Within r2SCAN+rVV10, LiCa2Y2AsS4 in C2/m is found to have a magnetic moment of 0.00 μB per atom. Within r²SCAN, Li2B3C13 in P-6m2 is found to have a magnetic moment of 0.00 μB per atom. HgGaAsBr2 in Fddd was studied in r2SCAN+rVV10, where its magnetic moment equals 0.00 μB per atom. CO2 in R-3m was studied in rev-vdW-DF2, where its magnetic moment equals 0.00 μB per atom. Within r2SCAN+U, Mo2Si2O7 in C2/m is found to have a magnetic moment of 0.00 μB per atom. CdP2 in C2221 was studied in HSEsol, where its magnetic moment equals 0.00 μB per atom. Within r2SCAN+U, CsCr3O8 in Pnma is found to have a magnetic moment of 0.00 μB per atom. Within r2SCAN+U, Mn2Sb2O7 in P3121 (remark: the magnetic order is undecided) is found to have a magnetic moment of 0.00 μB per atom. LaMg2NbN4 in Pmn21 was studied in r²SCAN, where its magnetic moment equals 0.00 μB per atom. Within r2SCAN+rVV10, TlP in P212121 is found to have a magnetic moment of 0.00 μB per atom. Within r2SCAN+U, MnV5O12 in P2/c is found to have a magnetic moment of 0.44 μB per atom. Sc4SiBiTe2 in R-3m was studied in r²SCAN, where its magnetic moment equals 0.00 μB per atom.